Ir4InSe8 (space group F-43m, No. 216), (001)-oriented surface, 10.6 Å film / hybrid DFT (HSE06) / mean density of states in a window of roughly ±0.2 eV centred on EF 0.457 states/eV per atom
CrIr2Pd (space group R-3m, No. 166) / PET-OMat-S (machine-learned potential) / formation energy -0.10 eV/atom
Hf3TaS2Te6 (space group P2/m) / HISS+SOC / calculated VBM–CBM gap 0.00 eV
Fe2Pt2Ni3 (space group C2/m, No. 12), (100)-oriented surface, 8.1 Å film / DFT (PBEsol) / average nearest-neighbour interatomic distance 2.481 Å / extent of the slab's atomic coordinates along the surface normal 7.129 Å / shortest interatomic contact 2.463 Å
Ni7Al (space group Fm-3m), Zn substituting for Al, 1 in 4 / DFT (r2SCAN) / substitution energy E_sub 1.10 eV
FePtNi (space group C2, No. 5), (100)-oriented surface, 8.5 Å film / HSE03 / calculated VBM–CBM gap 0.00 eV
FrKScAgCl6 (space group F-43m, No. 216) / TPSS / hole effective mass mh* harmonically averaged over directions 0.960 mₑ
ZnSeO3 (zinc selenite) (space group Pnma, No. 62), Ca_{Zn} defect, 1 in 8 / DSH / calculated largest energy gap near the Fermi level 6.192 eV / calculated highest occupied to lowest unoccupied eigenvalue gap 6.192 eV
CsB2TaO6 (space group Pmn21, No. 31), Nb_{Ta} defect, 1 in 4 / DFT (r2SCAN) / unit cell dimension a 7.600 Å / b 3.928 Å / lattice constant c 9.824 Å / average nearest-neighbor distance at the 6-coordinate dopant site 1.982 Å / ΔV_atom/V_atom 0.282 %
thortveitite-type indium disilicate, Sb_{In} defect, 1 in 10 / SevenNet-0+D3(BJ) (machine-learned potential) / substitution energy E_sub 1.27 eV
Au7CuAl2 (space group I4/mmm, No. 139), neutral v_{Al} defect, 30-atom cell / DFT (r2SCAN) / average nearest-neighbor outward relaxation at the defect site -0.116 Å / max. displacement of host atoms 0.137 Å
RuCo2Al3 (space group P4/mmm, No. 123), (110)-oriented surface, 8.2 Å film / DFT-LDA / mean density of states in a window of roughly ±0.2 eV centred on EF 0.911 states/eV per atom
Au3In5Sn (space group Imm2), (010) surface, 13.9 Å film / DFT (r2SCAN) / average nearest-neighbour interatomic distance 2.835 Å / extent of the slab's atomic coordinates along the surface normal 12.09 Å / shortest interatomic contact 2.784 Å
Hf3Se2 (space group I4/mmm, No. 139), sheet, 1 layer / HSE06+D3(BJ) (remark: doubtful: the average over energy may be far from the value at the Fermi level itself, and can even change the other way) / mean density of states in a window of roughly ±0.2 eV centred on EF 0.224 states/eV per atom
Sn5SSe4 (space group C2/m) / PET-OMat-S (machine-learned potential) / cell volume per atom 27.2 Å^3/atom
NbMnAs (space group P-62m, No. 189), neutral Mn_{As} defect (next to 3 Mn and 6 Nb), 27-atom cell / hybrid DFT (HSE06) (remark: not the ground state) / largest local spin magnetic moment μ_spin 3.939 μB
Fr2ZnTe2 (space group C2/c), neutral H interstitial, 30-atom cell / DFT-LDA (remark: doubtful: differences from other cells or methods may come from unequal k-meshes, smearings or other settings) / largest local spin magnetic moment μ_spin 0.224 μB
Mg2CdZnTe4 (space group I-42m) / DFT (r2SCAN) / unit cell dimension a 6.407 Å / lattice constant c 25.54 Å
VMoB2 (space group Pmc21, No. 26) / SCAN+rVV10 / formation energy -0.68 eV/atom
H3OBr, neutral O vacancy in a sheet, 35-atom cell / DFT (r2SCAN) (remark: doubtful) / E_vac − E_VBM 7.63 eV
H2CuSe2O6 (space group P21/c, No. 14), Al_{Cu} defect, 1 in 4 / rMS-RPBEl (remark: not the ground state) / cell spin magnetic moment 2 μB / largest local spin magnetic moment μ_spin 0.518 μB
In6PAs2Sb3 (space group P3m1, No. 156), Si_{As} defect (site 2 of 2), 1 in 6 / vdW-DF-cx (remark: doubtful: it includes the strain energy of another functional's geometry) / substitution energy E_sub 1.13 eV
Hf4AuSnN2 (space group P-6m2, No. 187), (11-20)-oriented surface, 8.1 Å film / DFT (r2SCAN) / mean density of states in a window of roughly ±0.2 eV centred on EF 0.451 states/eV per atom
TaW2SnS8 (space group Cm, No. 8), sheet, 2 layers / mBEEF / work function φ 6.17 eV
InAlPSb (space group R3m, No. 160), (11-20)-oriented surface, 10.5 Å film / r2SCAN+rVV10 / γ_surf 0.44 J m⁻²
La2Nb2O5S2 (space group I4/mmm, No. 139), neutral B_{i} defect, 33-atom cell, from the pure elements / PET-MAD-S 1.6 (machine-learned potential) / E_f 2.05 eV
Ta4VS8 (space group Cm) / DFT (r2SCAN) / cell volume per atom 18.6 Å^3/atom
BaIrP (space group P213, No. 198), C_{P} defect, 1 in 16 / DFT (r2SCAN) / substitution energy E_sub 3.66 eV
Sc8Ru2ZnCu (space group I4/mmm, No. 139) / DFT (r2SCAN) / cell volume per atom 20.3 Å^3/atom
In4Ga4As5Sb3 (space group Amm2, No. 38) / DFT (PBEsol) / formation energy -0.16 eV/atom
Pd2TeSe6 (space group P-31m, No. 162), (0001)-oriented surface, 4.8 Å film / DFT (PBEsol) / γ_surf 0.24 J m⁻²
AlB7Sb8 (space group Imm2, No. 44) / DFT-LDA / calculated VBM–CBM gap 0.40 eV